First-principles data

Crystal & System & Functional & min ρ$_{spin}$(terminal Cl on central Ge, Hirshfeld) & Maximum Hirshfeld spin population on a single terminal Cl atom bonded to the central Ge \\
\hline
gaseous Ge(SiCl3)Cl3⁻ & doublet, anion of: trichloro(trichlorosilyl)germane & ωB97X-D3(BJ) & 0.07 & 0.20 \\